| Crystal | Case | Functional | Remark | Lowest resonant phonon-scattering frequency, sharp or broad, from the scattering phase shifts [THz] |
|---|---|---|---|---|
| 3C-SiC | interstitial O atom (O_i), uncharged | HSE06 (partly with r2SCAN force constants) + T-matrix | not checked against measurements; from a small supercell, whose images affect the defect strongly; rough, as an atom is too loosely held to be harmonic | 1.0 |